AcRu2As2 in I4/mmm, no. 139; r²SCAN; formation energy -0.84 eV per atom